monoclinic V9Mo2 in C2/m, no. 12 | rev-vdW-DF2 | DOS near E_F (about ±0.4 eV) 1.355 states/eV per atom
Mg3IrAu2 in P4/mmm, (110) surface, 13.4 Å film | HSE | DOS near E_F (about ±0.2 eV) 0.273 states/eV per atom
rhombohedral SrMo6PS7 in R-3, no. 148, far configuration | HSE (remark: doubtful: it includes the strain energy of another functional's geometry) | E_int of the pair (< 0 for attraction) -0.066 eV
trigonal Al6N5P in P31m, no. 157, neutral N_Al (site 2 of 3), supercell of 36 atoms | HSE | calculated largest energy gap near the Fermi level 1.989 eV | calculated ε(lowest unoccupied) − ε(highest occupied) 1.989 eV
tetragonal HfZr6In in P4/mmm, no. 123, neutral Hf_i, supercell of 32 atoms | r²SCAN | maximum atomic displacement in the host lattice 1.378 Å
orthorhombic RbAu2PSe4(001) slab in I222, no. 23, 13.1 Å thick film | r²SCAN | ionization potential (IP) 5.43 eV
tetragonal SrRh4P3 in P4/mmm, no. 123, S_P (4-fold site), on 1 of 12 sublattice sites | r²SCAN | unit-cell parameter a 3.916 Å | c 8.704 Å | ⟨d⟩ from the doped site to its 4 NNs 2.381 Å | atomic volume change ΔΩ/Ω_0 0.270 %
orthorhombic Mn3Ga2Al(100) slab in Cmmm, no. 65, 7.6 Å thick film | HISS | magnetization M 1.96 μ_B/atom
monoclinic Cu2HgSnSTe3 in Cm, no. 8, Cd_Hg, on 1 of 4 sublattice sites | WC (remark: doubtful: it includes the strain energy of another functional's geometry) | energy of substitution -0.38 eV
trigonal Ba2CaRuFe2O9 in P-3m1, no. 164 | SevenNet-0 (machine-learned potential) | stiffness matrix element C44 28.54 GPa | largest normal-mode wavenumber at the simulation cell's Brillouin-zone center 626.0 cm⁻¹ | Poisson's ratio from the Hill-averaged bulk and shear moduli 0.350 | longitudinal wave velocity of the polycrystalline aggregate 5.532 km/s | isotropic aggregate V_S 2.659 km/s | elastic-constant Debye temperature T_D 378.5 K
monoclinic Li3LaAt6 in C2, no. 5, neutral Vac_At (site 3 of 3), supercell of 30 atoms | GGA-PBEsol | total spin magnetic moment of the cell 1 Bohr magnetons | largest on-site spin moment 0.237 Bohr magnetons
rhombohedral Pd8AuSn6 in R-3, no. 148 | BEEF-vdW | DOS near E_F (about ±0.4 eV) 0.383 states/eV per atom